DFT results

gaseous SiS2, name: silicon disulfide; PBE0-D3(BJ)//ωB97X-D3(BJ) (remark: not checked against measurements); vertical electron affinity 0.70 eV; electron affinity E(optimized neutral) − E(optimized anion) 1.90 eV; vertical detachment energy of the anion 2.76 eV
gaseous TiF2, name: titanium difluoride; CCSD(T)//ωB97X-D3(BJ) (remark: not checked against measurements; spin-contaminated); vertical electron affinity 1.06 eV
gaseous VI3, name: vanadium triiodide; B2GP-PLYP-D3(BJ)//ωB97X-D3(BJ) (remark: not checked against measurements; an electronic state is unsure; probably a little low, as the bonds to iodine come out too short); vertical electron affinity 2.85 eV
gaseous FeI(CO)2, name: dicarbonyliodoiron; r2SCAN-D4//ωB97X-D3(BJ) (remark: not checked against measurements; probably a little low, as the bonds to iodine come out too short); vertical electron affinity 2.02 eV; vertical detachment energy of the anion 2.92 eV
gaseous InBrI, name: bromoiodoindium; CCSD(T)//ωB97X-D3(BJ) (remark: not checked against measurements; probably a little low, as the bonds to iodine come out too short); vertical electron affinity 2.69 eV; vertical detachment energy of the anion 3.60 eV
gaseous SnFI3, name: fluorotriiodotin; B2GP-PLYP-D3(BJ)//ωB97X-D3(BJ) (remark: not checked against measurements; probably a little low, as the bonds to iodine come out too short); vertical electron affinity 1.66 eV; vertical detachment energy of the anion 3.17 eV
gaseous Rh(CO)(CNMe), name: carbonyl(methyl isocyanide)rhodium; ωB97M-V//ωB97X-D3(BJ) (remark: not checked against measurements; unsure, as CCSD(T) disagrees); vertical electron affinity 0.40 eV; electron affinity E(optimized neutral) − E(optimized anion) 1.02 eV; vertical detachment energy of the anion 2.03 eV
gaseous NbMe2, name: dimethylniobium; CCSD(T)//ωB97X-D3(BJ) (remark: not checked against measurements; spin-contaminated); vertical electron affinity 0.61 eV